DFT results

am-InGaZnO4, O atom (bonded to 1 In, 1 Ga and 1 Zn; to 2 In and 1 Zn without the defect; 3.65 Å from the defect) at an O vacancy (charge 0; the missing O was bonded to 2 In, 1 Ga and 1 Zn; nearest metals In at 2.0 Å, In at 2.1 Å, Ga at 2.4 Å, Zn at 2.4 Å and In at 3.2 Å) | r2SCAN (remark: not checked against measurements; a learned potential made the glass; with the core hole its sign may differ) | O 1s BE shift (initial state only) vs. mean O BE of the defect-free film: -0.69 eV | change in the atom's initial-state O 1s binding energy on introducing the defect: -0.14 eV